Computed values

polar orthorhombic HfO₂ (space group 29) with cation-site Sr at 6.25% and compensating O vacancies on 3.12% of the O sublattice, (001) epitaxial film, 0% biaxial strain, alloy modeled by one Hf₃₀Sr₂O₆₂ SQS, polarization reversal of 32 formula units along the lowest path found without constraints by GGA-PBEsol (remark: not checked against measurements) => polarisation switching barrier 26.8 meV per formula unit
H interstitial in amorphous In-Ta-O (In:Ta = 5:1), mean across sites by HISS (remark: a learned potential made the glass; not checked against measurements; in r2SCAN it would probably ionise first at most sites) => lowest single-jump barrier, M–H → M′–H, charge -1 1.11 eV